[r2SCAN] LaRh2Sn2 (space group P4/nmm): Fermi-level DOS projected onto La 5d orbitals (per eV per La atom) = 0.79, Fermi-level DOS projected onto La 4f orbitals (per eV per La atom) = 0.090, Fermi-level DOS projected onto Rh 4d orbitals (per eV per Rh atom) = 0.55, Fermi-level DOS projected onto Sn 5s orbitals (per eV per Sn atom) = 0.048, Fermi-level DOS projected onto Sn 5p orbitals (per eV per Sn atom) = 0.43
[r2SCAN] cubic Zn6Hf6O (space group Fd-3m, No. 227): Fermi-level DOS projected onto Hf 5d orbitals (per eV per Hf atom) = 1.41, Fermi-level DOS projected onto Zn 3d orbitals (per eV per Zn atom) = 0.029, Fermi-level DOS projected onto O 2p orbitals (per eV per O atom) = 0.026
[r2SCAN] orthorhombic Sc4CSe2 (space group Cmmm, No. 65): Fermi-level DOS projected onto Sc 3d orbitals (per eV per Sc atom) = 0.93, Fermi-level DOS projected onto C 2p orbitals (per eV per C atom) = 0.072, Fermi-level DOS projected onto Se 4p orbitals (per eV per Se atom) = 0.056
[r2SCAN] orthorhombic SnY5 (space group Cmmm, No. 65): Fermi-level DOS projected onto Y 4d orbitals (per eV per Y atom) = 0.98, Fermi-level DOS projected onto Sn 5s orbitals (per eV per Sn atom) = 0.017, Fermi-level DOS projected onto Sn 5p orbitals (per eV per Sn atom) = 0.17
[r2SCAN] orthorhombic Ga2Zn3Ca3 (space group Cmcm, No. 63): Fermi-level DOS projected onto Ca 3d orbitals (per eV per Ca atom) = 0.52, Fermi-level DOS projected onto Zn 3d orbitals (per eV per Zn atom) = 0.011, Fermi-level DOS projected onto Ga 4s orbitals (per eV per Ga atom) = 0.030, Fermi-level DOS projected onto Ga 4p orbitals (per eV per Ga atom) = 0.68
[r2SCAN] rhombohedral Ti8C3O3N (space group R-3m, No. 166): Fermi-level DOS projected onto Ti 3d orbitals (per eV per Ti atom) = 0.80, Fermi-level DOS projected onto C 2p orbitals (per eV per C atom) = 0.055, Fermi-level DOS projected onto O 2p orbitals (per eV per O atom) = 0.083, Fermi-level DOS projected onto N 2p orbitals (per eV per N atom) = 0.075
[r2SCAN] PdPtZn2 (space group P4/mmm): Fermi-level DOS projected onto Pd 4d orbitals (per eV per Pd atom) = 0.096, Fermi-level DOS projected onto Pt 5d orbitals (per eV per Pt atom) = 0.14, Fermi-level DOS projected onto Zn 3d orbitals (per eV per Zn atom) = 0.008
[r2SCAN] Ti5Zn (space group Cmmm): Fermi-level DOS projected onto Ti 3d orbitals (per eV per Ti atom) = 0.63, Fermi-level DOS projected onto Zn 3d orbitals (per eV per Zn atom) = 0.013
[r2SCAN+rVV10] monoclinic PaCuTlTe4 (space group P21/m, No. 11): Fermi-level DOS projected onto Tl 6s orbitals (per eV per Tl atom) = 0.001, Fermi-level DOS projected onto Tl 6p orbitals (per eV per Tl atom) = 0.013, Fermi-level DOS projected onto Cu 3d orbitals (per eV per Cu atom) = 0.036, Fermi-level DOS projected onto Pa 6d orbitals (per eV per Pa atom) = 0.048, Fermi-level DOS projected onto Pa 5f orbitals (per eV per Pa atom) = 0.84, Fermi-level DOS projected onto Te 5s orbitals (per eV per Te atom) = 0.004
[r2SCAN] rhombohedral MgCa12Sr6 (space group R-3, No. 148): Fermi-level DOS projected onto Sr 4d orbitals (per eV per Sr atom) = 1.35, Fermi-level DOS projected onto Ca 3d orbitals (per eV per Ca atom) = 0.79
[r2SCAN] orthorhombic NiCoMo (space group Imm2, No. 44): Fermi-level DOS projected onto Mo 4d orbitals (per eV per Mo atom) = 0.54, Fermi-level DOS projected onto Co 3d orbitals (per eV per Co atom) = 0.57, Fermi-level DOS projected onto Ni 3d orbitals (per eV per Ni atom) = 0.68
[r2SCAN] La2Ir2Pt2P3 (space group I-4m2): Fermi-level DOS projected onto La 5d orbitals (per eV per La atom) = 0.66, Fermi-level DOS projected onto La 4f orbitals (per eV per La atom) = 0.092, Fermi-level DOS projected onto Ir 5d orbitals (per eV per Ir atom) = 0.35, Fermi-level DOS projected onto Pt 5d orbitals (per eV per Pt atom) = 0.25, Fermi-level DOS projected onto P 3p orbitals (per eV per P atom) = 0.25